DFT results

The (100) surface of Y3Pd2 (P4/mbm) (3.8 Å film) was studied in MS-PBEl, where its work function equals 3.01 eV.

Tin on the aluminum site (Sn_Al) (site 1 of 5) in Al5 Ga3 N7 P1 (P3m1, trigonal) (on 1 of 15 sublattice sites) was studied in SevenNet-0 (machine-learned potential), where its substitution energy equals 3.85 eV.

The (11-20) face of Ga1 N2 Y1 (P3m1, trigonal) (5.3 Å thick film) was studied in r2SCAN meta-GGA, where its electron affinity equals 2.46 eV.

Within r²SCAN+D3(BJ), a neutral vacancy on the silver sublattice (V_Ag) (next to 6 Ag and 6 Cu) in Ag6 Al1 Cu5 (Amm2, orthorhombic) (36-atom supercell) is found to have a density of states within about 0.4 eV of the Fermi level of 0.296 states/eV per atom.

Sc2SbS (R3m) was studied in HSE06 hybrid DFT, where its density of states within about 0.2 eV of the Fermi level equals 0.458 states/eV per atom and its mean Fermi velocity equals 4.234 10⁵ m/s.

Cu4 S5 Se1 Si2 (Cm, monoclinic) was studied in HSE06 hybrid DFT, where its density equals 4.147 g/cm³, its mean distance to the nearest neighbour equals 2.186 Å, its lattice constant a equals 6.480 Å, its lattice constant b equals 11.06 Å, its lattice constant c equals 6.140 Å and its β of the conventional cell equals 90.59 °.

Mg substituting for Zn (site 2 of 3) in La2Zn4Al3Si (C222) (1 in 12) was studied in MACE-MPA-0 (machine-learned potential), where its substitution energy equals 0.54 eV.

ruthenium(VI) oxide (RuO3) (P6_322, hexagonal) was studied in PBEsol+DMFT, where its largest lasting moment of a d shell in the paramagnet equals 0.122 μB and its largest instantaneous moment of a d shell equals 1.681 μB.